compound, system, theory, remark, energy relative to the wurtzite-type (B4) structure [meV per formula unit]
planar-constrained hexagonal h-GaN with 25% of the cations replaced by La, "stress-free, one quasi-random Ga36La12N48 cell", r²SCAN, not checked against measurements, 369.0